Calculated properties

OH-terminated α-cristobalite SiO₂(101) with 4.9 single Si-OH groups per nm², band of the antisymmetric Hf-Cl stretch of Cl bonded to Hf (one mode per cell) at the reacting site before the step O-HfCl3* + tBuOH → O-HfCl2(OtBu)* + HCl (earlier: HfCl4 binds at O-H and loses Cl as HCl), 1.6 nm² cell by DFT (PBEsol) (remark: not checked against measurements; less sure, as it couples to atoms that were held) -> IR intensity per cell with the field normal to the surface 4.8 km/mol
hydroxylated m-HfO₂(-111) with 2.3 terminal and 2.3 bridging OH groups per nm², band of the Mo-O stretch of O bonded to three Hf and Mo (mixed with the symmetric Mo-F stretch of F bonded to Hf and Mo; one mode per cell) at the reacting site after the step O-H* + MoF6 → O-MoF5* + HF, 1.3 nm² cell by r²SCAN+rVV10 (remark: not checked against measurements; other bonds also changed, which the equation doesn't show; the product may have lower forms) -> IR intensity per cell with the field normal to the surface 180 km/mol
clean Si(001)-2×1, band of the Si-Ge stretch of GeH2 bonded to C and Si (mixed with the motion of the slab's own bonds; rock of GeH2 bonded to C and Si; one mode per cell) at the reacting site after the step GeH3CH3(g) → GeH2CH3* + H* (at the two atoms of one dimer (bare Si and bare Si)), 2.4 nm² cell by r²SCAN+rVV10 (remark: not checked against measurements; the product may have lower forms; less sure, as it couples to atoms that were held) -> IR intensity per cell with the field normal to the surface 0.2 km/mol
β-Si3N4(0001) with 6.0 NH2 and 6.0 NH per nm², band of the Hf-N stretch of NH bonded to Hf and N (mixed with the rock of NH2 bonded to Hf and Si; one mode per cell) at the reacting site after the step N-HfCl3* + N2H4 → N-HfCl2(NHNH2)* + HCl (earlier: HfCl4 binds at N-H and loses Cl as HCl), 1.5 nm² cell by DFT (PBEsol) (remark: not checked against measurements; the product may have lower forms; less sure, as it couples to atoms that were held; rough, from few k-points) -> IR band intensity per simulation cell (sum over both field directions parallel to the surface) 130 km/mol
uncovered (0001) face of ruthenium, band of the C-C stretch of CH3 bonded to C (2 modes per cell) at the reacting site after the step ZnEt2 → ZnEt* + Et*, 1.0 nm² cell by rev-vdW-DF2 (remark: not checked against measurements; the product may have lower forms) -> IR intensity per cell with the field normal to the surface 2.9 km/mol
amorphous InGaZnO₄ with a surface OH density of 6.9 nm⁻², band of the antisymmetric deformation of CH3 bonded to Si (4 modes per cell) at the reacting site before the step O-H* + O-SiMe2(NMe2)* → (O)2SiMe2* + HNMe2 (earlier: SiMe2(NMe2)2 binds at O-H and loses NMe2 as HNMe2), 1.2 nm² cell by rev-vdW-DF2 (remark: not checked against measurements; one small patch, and a learned potential made the glass) -> IR intensity per cell with the field normal to the surface 0.6 km/mol
uncovered (110) face of tungsten, band of the Ru-C stretch of C bonded to O, Ru and two W (mixed with the symmetric W-C stretch of C bonded to O, Ru and two W; the higher in wavenumber of 2 such; one mode per cell) at the reacting site after the step Ru(dmbd)(CO)3 → Ru(dmbd)(CO)2* + CO* (dmbd = 2,3-dimethylbutadiene), 1.1 nm² cell by DFT (PBEsol) (remark: not checked against measurements; the product may have lower forms) -> IR intensity per cell with the field normal to the surface 0.1 km/mol
(0001)-oriented α-Al₂O₃ with a hydroxylated surface (15.3 bridging OH sites/nm²), band of the O-H stretch of hydrogen-bonded OH bonded to two Al and Ru (one mode per cell) at the reacting site after the step Ru(chd)(CO)3 → Ru(chd)(CO)2* + CO (chd = 1,3-cyclohexadiene), 1.4 nm² cell by DFT (PBEsol) (remark: not checked against measurements; the product may have lower forms) -> IR intensity per cell with the field normal to the surface 20 km/mol
uncovered (110) face of tantalum, band of the symmetric Ta-C stretch of CH bonded to two C and two Ta (the lower in wavenumber of 2 such; 2 modes per cell) at the reacting site after the step RuCp2 → Ru(C5H5)* + C5H5*, 1.2 nm² cell by DFT (PBEsol) (remark: not checked against measurements; the product may have lower forms) -> IR intensity per cell with the field normal to the surface 0.0 km/mol
bare Mo(110), band of the antisymmetric Mo-C stretch of C bonded to three Mo and O (mixed with the skeletal bend at C bonded to three Mo and O; one mode per cell) at the reacting site after the step CoCp(CO)2 → Co(C5H5)(CO)* + CO*, 1.1 nm² cell by r²SCAN+rVV10 (remark: not checked against measurements; the product may have lower forms) -> IR intensity per cell with the field normal to the surface 0.1 km/mol